DFT results

## gas-phase addition reaction of MoO₂I₂ with CH₃OH giving Mo(OHCH₂O)(OH)I₂
ωB97X-D3(BJ) results
d(H–C) of the broken bond in the product: 4.40 Å
H-C Mayer BO (cleaved bond, product): 0.00
product H-O bond length (bond formed by the reaction): 0.97 Å
Mayer bond order of the new H-O bond in the product: 0.93
product C-O bond length (bond formed by the reaction): 1.39 Å
Mayer bond order of the new C-O bond in the product: 0.96

## product complex of the gas-phase protolysis Ru(C2H5)Cp(CO)2 + N2H4 → Ru(NH2NH)(C2H5)(CO)2 + CpH, singlet state
ωB97X-D3(BJ) results
distance between the H and C atoms that become bonded in the reaction: 1.10 Å
bond order (Mayer) of the H–C bond formed on going from reactants to products: 0.90

## the transition state of the gas-phase protolysis Rh(C2H4)2Cp + N2H4 → Rh(NH2NH)(C2H4)2 + CpH, singlet path
ωB97X-D3(BJ) results
r(H–C) for the bond being formed: 1.24 Å
BO_Mayer(H–C) of the forming bond: 0.65

## reactant complex of the gas-phase protolysis MoH2Cp2 + HI → MoH2CpI + CpH, singlet state
ωB97X-D3(BJ) results
distance between the H and C atoms that become bonded in the reaction: 2.74 Å
bond order (Mayer) of the H–C bond formed on going from reactants to products: 0.00

## the product complex of the gas-phase protolysis CoCp2 + HI → CoCpI + CpH, doublet
ωB97X-D3(BJ) results
distance between the H and C atoms that become bonded in the reaction: 1.10 Å
bond order (Mayer) of the H–C bond formed on going from reactants to products: 0.92

## Zn(C₂H₅)₂···HN(CH₃)₂ reactant complex on the gas-phase protonolysis pathway to Zn(N(CH₃)₂)(C₂H₅) + C₂H₆, singlet state
ωB97X-D3(BJ) results
distance between the H and C atoms that become bonded in the reaction: 3.17 Å
bond order (Mayer) of the H–C bond formed on going from reactants to products: 0.00

## product complex of the gas-phase protolysis Ni(CH2CHCH2)Cp + HI → Ni(CH2CHCH2)I + CpH, singlet state
ωB97X-D3(BJ) results
distance between the H and C atoms that become bonded in the reaction: 1.10 Å
bond order (Mayer) of the H–C bond formed on going from reactants to products: 0.91

## the transition state of the gas-phase protolysis AlH(CH3)2 + CH3OH → AlH(CH3O)(CH3) + CH4, singlet path
ωB97X-D3(BJ) results
r(H–C) for the bond being formed: 1.48 Å
BO_Mayer(H–C) of the forming bond: 0.38

## transition state of the gas-phase protolysis Rh(cod)Cp + HCl → Rh(cod)Cl + CpH, singlet path; cod: 1,5-cyclooctadiene
ωB97X-D3(BJ) results
r(H–C) for the bond being formed: 1.22 Å
BO_Mayer(H–C) of the forming bond: 0.64

## transition state of the gas-phase reaction Ru(C2H5)Cp(CO)2 + B(OH)(OSiH3)2 → Ru(OB(OSiH3)2)Cp(CO)2 + C2H6, singlet path, step 1 of 2; second reactant: a molecular model of boron's hydroxyl; surface modeled: silica
ωB97X-D3(BJ) results
distance between the H and C atoms that become bonded in the reaction: 1.25 Å
bond order (Mayer) of the H–C bond formed on going from reactants to products: 0.52

## the product complex of the gas-phase silylation Pt(MeCp)(CH3)3 + SiH4 → Pt(SiH3)(CH3)3 + MeCpH, singlet; MeCpH: 1-methylcyclopentadiene
ωB97X-D3(BJ) results
distance between the H and C atoms that become bonded in the reaction: 1.10 Å
bond order (Mayer) of the H–C bond formed on going from reactants to products: 0.92

## intermediate of the gas-phase silylation Ru(EtCp)2 + SiH4 → Ru(EtCp)(SiH3) + EtCpH, singlet, whose only reacting bonds are the old Ru-C and the new Ru-Si; EtCpH: 1-ethylcyclopentadiene
ωB97X-D3(BJ) results
distance between the H and C atoms that become bonded in the reaction: 2.67 Å
bond order (Mayer) of the H–C bond formed on going from reactants to products: 0.02